First-principles data

According to transition-state theory on r2SCAN+rVV10, the reaction O-H* + MoO2Cl2 → O-MoO2Cl* + HCl at a full inhibitor layer of aniline (bound by aniline + OH* → C6H6N* + H2O; 3.9 per nm²), less one molecule per cell, on amorphous Ta2O5 with 4.7 OH per nm² (1.27 nm² cell, gas at 10 Pa) (remark: not checked against measurements; one patch of a glass that a learned potential made; the slab has a lower form; with estimated vibrations) has a common logarithm of the net per-site reaction rate in s⁻¹ at 250 °C, competition from other reactions ignored of -0.5, a common logarithm of the net per-site reaction rate in s⁻¹ at 400 °C, competition from other reactions ignored of -0.5 and a common logarithm of the net per-site reaction rate in s⁻¹ at 550 °C, competition from other reactions ignored of -0.5.
According to transition-state theory on optB88-vdW//r2SCAN+rVV10, the reaction N-H* + MoF6 → N-MoF5* + HF on a-Si₃N₄ (F: 4.3 nm⁻², NH: 4.3 nm⁻²) (10 Pa gas pressure, 1.16 nm² cell) (remark: not checked against measurements; its edge-sharing tetrahedra may be unusually reactive; one patch of a glass that a learned potential made; the slab has a lower form; with estimated vibrations) has an Arrhenius-form activation energy for release of the gaseous product from the surface at 250 °C of 0.36 eV and a log10 of the first-order rate constant for desorption of the gaseous product in s⁻¹ at 250 °C of 12.7.
At the HSE06 on r2SCAN geometries level, an interstitial Rh atom in amorphous hydrogenated silicon nitride, a-SiN:H, containing 20 at.% H (+2 charge state, Fermi level at the middle of the gap, averaged over supercells using the most stable site in each) (remark: not checked against measurements; the glass is a bond-switching model; the glass settled further in some cells; the guest binds to a flaw of the glass in some cells) shows a solution energy relative to an isolated Rh atom of -1.29 eV.
According to PBEsol on HSE06 geometries, Si on Ga's site next to interstitial O in InGaZnO4 (P2/m) (Ga and Zn ordered in rows, charge 0, spin 1/2, about C1 symmetry) (remark: this charge is never the stable one) has a total gallium spin population of 0.00 electrons, a total indium spin population of 0.00 electrons, a total oxygen spin population of 0.98 electrons, a total silicon spin population of -0.01 electrons and a total zinc spin population of 0.03 electrons.
According to TASK on r2SCAN geometries, Al-doped 3C-SiC (F-43m) with 3.7% of the Si sites substituted (1.8×10²¹ cm⁻³) (periodic neutral impurities, r2SCAN lattice of the undoped host, spin-orbit coupling neglected) (remark: not checked against measurements) has an ε_v − ε_F of 0.176 eV and an E_C − E_F of 2.124 eV.
At the hybrid DFT (HSE06) level, interstitial C in zinc-blende GeSi (F-43m) (remark: a lower state may be missing; this method missed its lab check on levels) shows a spectral width of the emission at T = 300 K (e⁻ capture, initial q = +1) of 0.23 eV.
According to hybrid DFT (HSE06), V_O near the a-HfO₂/a-InGa₃Zn₂O₈ interface (d = 1.7 Å from interface 2 into a-InGa₃Zn₂O₈, first shell 2 Ga / 1 In / 1 Zn) (remark: one site in one model; a metastable level; the glass itself may hold the carrier; includes a wider rearrangement of the stack; not converged with the cell's size; this method missed its lab check; includes rebonding) has an unrelaxed trap level (0 → +1, initial-state geometry) above the valence band top of amorphous InGa₃Zn₂O₈ of 0.35 eV, a Franck-Condon relaxation energy in charge state +1 after the vertical transition from 0 of 1.92 eV and an offset ΔQ of the potential energy minima in the configuration coordinate diagram, +1/0 of 25.5 amu^½ Å.
According to hybrid DFT (HSE06), a Zn interstitial defect in hexagonal CdSe (remark: a further charge may be stable; a lower state may be missing; the guest may have taken a host atom's site; this method missed its lab check) has a highest stable charge state of 2 e.
At the r2SCAN + Boltzmann transport with a constant mean free path level, Na3AgIn2 (Fd-3m) (r2SCAN structure) (remark: not checked against measurements) shows an orbital MR (B ⊥ I, Bλ = 100 T nm, three-axis average) of 4.7 %, an orbital MR (B ⊥ I, Bλ = 1000 T nm, three-axis average) of 63 %, a longitudinal Lorentz-force magnetoresistance Δρ/ρ_0 (three-axis mean, B × mean free path = 100 T nm) of 2.6 % and a longitudinal Lorentz-force magnetoresistance Δρ/ρ_0 (three-axis mean, B × mean free path = 1000 T nm) of 28 %.
At the LAK on r2SCAN geometries level, an O atom (bonded to 4 Zn; 3.90 Å from the defect) at an O vacancy (charge +2; the missing O was bonded to 4 Zn; nearest metals Zn at 2.1 Å, Zn at 2.3 Å, Zn at 2.3 Å, Zn at 2.4 Å and Zn at 2.9 Å) in amorphous Ga-Zn oxide (Ga:Zn = 1:5) (remark: such values missed their lab check; a learned potential made the glass) shows a nuclear quadrupole coupling constant C_Q of ¹⁷O of -1.66 MHz.
At the DFT-PBEsol level, wurtzite AlN doped with Si (6.25% of cation sites), charge-compensated by cation vacancies (2.08% of cation sites) ((0001) film, ε_xx = ε_yy = -1%, single SQS cell (Al₄₄Si₃N₄₈)) (remark: the same calculation in r2SCAN+rVV10 missed its lab check) shows an electromechanical coupling coefficient k_t² of 5.9 %.
According to RPBE on rescaled r2SCAN geometries, the Al-Al pair (Al on Cu's site) in Cu (Fm-3m, #225) (108-site cell, d_pair = 2.70 Å, site-to-site distance 2.53 Å, 4 host neighbors in common) (remark: the same calculation in r2SCAN missed its lab check on indium's pairs in Cu and Ag) has a binding energy E_b (positive values indicate an attractive interaction) of -0.146 eV.
At the r2SCAN-D4/SMD//B3LYP-D4 level, Si–Si bond breaking by H₃PO₄ attack on SiH₂(SiH₃)-SiH₃ in water (cluster model for Si) (adduct-free direct pathway, 1 M etchant, 3 added explicit waters) (remark: this method missed its lab check; the change with temperature is unreliable) shows a base-10 logarithm of the per-bond Eyring rate in s⁻¹ at 80 °C and an etchant concentration of 1 mol L⁻¹ of -7.9 and a base-10 logarithm of the per-bond Eyring rate in s⁻¹ at 160 °C and an etchant concentration of 1 mol L⁻¹ of -5.9.
At the hybrid DFT (HSE06) level, Na3Hg2 (P42/mnm) (r2SCAN structure) shows an areal ballistic conductance for transport normal to the (001) plane of 0.360 ×10¹⁵ S/m², an areal ballistic conductance for transport normal to the (100) plane of 0.216 ×10¹⁵ S/m², an areal ballistic conductance for transport normal to the (110) plane of 0.221 ×10¹⁵ S/m², an areal ballistic conductance for transport normal to the (101) plane of 0.324 ×10¹⁵ S/m² and an areal ballistic conductance for transport normal to the (111) plane of 0.302 ×10¹⁵ S/m².
At the r2SCAN+rVV10 level, the reaction O-H* + Si(OH)(OtBu)3 → O-Si(OtBu)3* + H2O (Si(OH)(OtBu)3 = tris(tert-butoxy)(hydroxy)silane) on methyl-functionalized amorphous SiO₂ (model of SiOCH) with 2.8 Si-CH₃/nm² and 1.4 OH/nm² (A = 1.45 nm² per cell) (remark: one patch of a glass that a learned potential made; the slab may have a lower form) shows a net Bader charge of the reacting H atom at the TS of 0.68 e and a net Bader charge of the reacting Si atom at the TS of 3.33 e.
According to rev-vdW-DF2//r2SCAN+rVV10, H2 adsorbed on AlN(0001), with NH2 on three in four of the top Al atoms and NH3 on the rest, carrying the product of Mo(CO)6 → Mo(CO)5* + CO (A = 1.00 nm² per cell) (remark: not checked against measurements; the polar slab has an unscreened field) has an adsorption energy for molecular (undissociated) adsorption, negative if favourable of -0.08 eV.
At the DFT (r2SCAN) level, a Ga atom (neighbours O at 1.81, 1.85 and 1.97 Å; nearest metal Ga at 2.87 Å; 1.75 Å from the defect) with the most spin in its sphere at an O vacancy (charge +1; the missing O was bonded to 1 In and 2 Ga; nearest metals Ga at 1.7 Å, In at 2.0 Å, Ga at 2.4 Å, Zn at 2.7 Å and Ga at 3.6 Å) in amorphous In-Ga-Zn oxide (In:Ga:Zn = 1:2:1) (remark: a learned potential made the glass; this form is never the stable one in HSE06) shows a s-like net spin within the atom's PAW radius of 0.079 electrons, an α minus β p-electron population in the atom's PAW sphere of 0.092 electrons and an atomic d spin population ρ_d within the PAW radius of 0.008 electrons.
At the r2SCAN-D4//ωB97X-D3(BJ) level, the gas-phase dissociative ionization e⁻ + BMe(OiPr) → B(OiPr)⁺ + CH3 + 2 e⁻ (remark: not checked against measurements) shows an E_th (thermochemical, 0 K) of 10.78 eV.
According to r2SCAN-D4//ωB97X-D3(BJ), the GeH₂(NH₂) + H⁻ channel of DEA to gaseous GeH₃(NH₂) (remark: not checked against measurements) has an E_th (thermochemical, 0 K) of 2.60 eV.
At the r2SCAN on r2SCAN+rVV10 geometries level, an N atom (in C11H22HfN3; bonded to 2 C and Hf; one of 2 alike) of reacted HfCp(NMe2)3 (split into C11H22HfN3 (on Al and Ru) and H (on Ru)) on bare, unpassivated (110) RuAl (adsorption density 1.00 nm⁻²) (remark: other products may be lower) shows an atoms-in-molecules (AIM) charge on N in the ground state of -1.28 e and a spread of the N 1s initial-state shifts across like atoms (highest minus lowest) of 0.12 eV.
According to scalar-relativistic r2SCAN, the isolated neutral Ge–Rh diatomic system (lowest-lying electronic state obtained) has a highest occupied one-electron energy level at an internuclear separation of 0.3 Å of -1.03 eV, a highest occupied one-electron energy level at an internuclear separation of 0.35 Å of -5.54 eV, a highest occupied one-electron energy level at an internuclear separation of 0.4 Å of -6.21 eV, a highest occupied one-electron energy level at an internuclear separation of 0.45 Å of -5.21 eV, a highest occupied one-electron energy level at an internuclear separation of 0.5 Å of -4.90 eV and a highest occupied one-electron energy level at an internuclear separation of 0.6 Å of -3.61 eV.
At the ωB97M-V//ωB97X-D3(BJ) level, the gas-phase dissociation NH2OH⁻ (in loosely held pieces) → NH2 + OH⁻ (parent molecule: hydroxylamine) (remark: not checked against measurements; the ion is at best metastable) shows a reaction energy for dissociation at 0 K of 0.81 eV.
At the CCSD(T)//ωB97X-D3(BJ) level, the gas-phase ion-pair formation e⁻ + SbEtCl2 → SbCl2⁻ + C2H5⁺ + e⁻ (remark: not checked against measurements; a ground state's spin is unsure) shows an E_th (thermochemical, 0 K) of 8.62 eV.
At the r2SCAN+rVV10 level, an unsupported 6-cation-layer (100) slab cleaved from ferroelectric o-ZrO₂ (Pca21) (polar axis c, 1×2 cell, bare, doped with 1 La for Zr and 1 interstitial H per 51 Å² cell, dopants in the middle layers) (remark: not checked against measurements) shows a dissolution energy of hexagonal La₂O₃ together with H₂O (displaced host cations form monoclinic ZrO₂) of 0.547 eV per La and a vacuum-level step change abs(ΔE_vac(doped) − ΔE_vac(undoped)) of 0.14 eV.
According to RPBE, a (21-34) twin boundary in hcp rhenium (remark: the same calculation in r2SCAN missed its lab check) has an excess energy of the grain boundary per unit area of 1.580 J/m².
According to PBEsol ΔSCF on HSE06 geometries, an O atom (bonded to 1 Ga at 1.91 Å, 1 Hf at 2.09 Å and 2 In at 2.16 to 2.33 Å; 2.2 Å from the defect's centre; 1.1 Å into the amorphous In3GaZn2O8 from the interface) at an O vacancy (charge +2; 1.6 Å into the amorphous In3GaZn2O8 from the interface) in a stack of all-amorphous HfO₂-on-In₃GaZn₂O₈ stack (remark: atoms' shifts narrowly missed their lab check; one small model of the interface; includes a wider rearrangement of the stack) has an O 1s core-level shift with respect to the mean binding energy in the interior of a-In₃GaZn₂O₈ without the defect of 0.86 eV, an initial-state (IS) core-level shift ΔE_IS of O 1s, with the mean binding energy inside the defect-free amorphous In₃GaZn₂O₈ taken as zero of 0.78 eV and a core-hole relaxation contribution to the O 1s chemical shift vs. the defect-free a-In₃GaZn₂O₈ interior average of 0.08 eV.
At the B2GP-PLYP-D3(BJ)//ωB97X-D3(BJ) level, gaseous CdH (name: cadmium monohydride) (remark: not checked against measurements) shows a vertical ionisation energy (VIE) of 7.62 eV, an adiabatic ionization potential of 7.59 eV, a vertical first electron affinity of 0.80 eV, an adiabatic electron affinity (AEA) of 0.91 eV and a first VDE of the corresponding monoanion of 1.00 eV.
According to rev-vdW-DF2, Ru(dmbd)(CO)3 adsorbed on Ru(10-11) (dmbd: 2,3-dimethylbutadiene) (remark: some starts fell apart, so it may be short-lived) has a shortest Ru-Ru bond length at the adsorbate/surface interface of 2.69 angstrom, a shortest adsorbate-to-substrate C–Ru bond distance of 1.98 angstrom, a shortest adsorbate-to-substrate H–Ru bond distance of 1.98 angstrom, a shortest adsorbate-to-substrate O–Ru bond distance of 2.23 angstrom, a carbon–hydrogen bond length in the adsorbate of 1.15 angstrom and a longest carbon-carbon bond length in the adsorbate of 1.51 angstrom.
At the ωB97M-V//PBE0-D3(BJ) level, gaseous [VBr4]2 (remark: a ground state's spin is unsure) shows a ground-state spin multiplicity, M = 2S + 1 of 3.
At the LAK ΔSCF on r2SCAN geometries level, an O atom (neighbours Zn at 1.96 Å (which has 4 O), Zn at 2.03 Å (4 O), In at 2.05 Å (5 O), In at 2.42 Å (3 O); 3.21 Å from the defect) at an O vacancy holding one H (charge -1; as H on metal; the missing O was bonded to 1 In and 3 Zn; nearest metals Zn at 1.8 Å, Zn at 2.1 Å, In at 2.2 Å, Zn at 2.4 Å and Zn at 3.3 Å) in indium zinc oxide (amorphous, 1 In per 1 Zn) (remark: not checked against measurements; a learned potential made the glass; it may ionize in a larger cell; metals trap two of the electrons, and in HSE06 such forms are almost never as stable as charge +1; without the cell's charged background, about 0.2 eV higher per unit of positive charge) shows a core-electron binding energy shift ΔCEBE of O 1s from the O mean in the defect-free film of 0.13 eV.
At the LAK on r2SCAN geometries level, an In atom (bonded to 6 O; 3.53 Å from the defect) at interstitial H (charge -1; as a hydroxyl; nearest metals In at 2.5 Å, In at 2.8 Å, In at 2.8 Å, Ga at 2.8 Å and Zn at 2.9 Å) in a-In–Ga–Zn–O with cation ratio In:Ga:Zn = 10:1:1 (remark: such values missed their lab check, which had only other elements; a learned potential made the glass; it may ionize in a larger cell; metals trap two of the electrons, and in HSE06 such forms are almost never as stable as charge +1; includes a lasting rearrangement of the glass) shows an indium-115 quadrupolar coupling C_Q of -104 MHz.
At the DFT (r2SCAN) level, an O atom (neighbours Ga at 1.85 Å (which has 3 O), Zn at 1.99 Å (4 O), In at 2.22 Å (6 O); 2.9 Å from the defect) at an O vacancy holding one H (charge 0; as H on metal; the missing O was bonded to 3 In and 1 Ga; nearest metals Zn at 1.7 Å, Ga at 1.8 Å, In at 2.5 Å, Zn at 2.9 Å and Zn at 3.5 Å) in a-In–Ga–Zn–O with cation ratio In:Ga:Zn = 3:1:2 (remark: not checked against measurements; a learned potential made the glass; this form is never the stable one in HSE06) shows a one-third of the trace of the ¹⁷O hyperfine tensor of -51.6 MHz, a principal ¹⁷O hyperfine coupling constant of smallest magnitude of -40.9 MHz, a principal value of A(¹⁷O) with the second-largest magnitude of -41.2 MHz and a largest-magnitude principal value of the ¹⁷O hyperfine tensor of -72.8 MHz.